First-principles data

DFT-PBEsol predicts that the (11-20) facet of GaAlAs2 (gallium aluminum arsenide) (space group P3m1) (10.1-Å-thick slab) (remark: doubtful: it includes the strain energy of another functional's geometry) has a surface energy per unit area of 0.7 J/m2.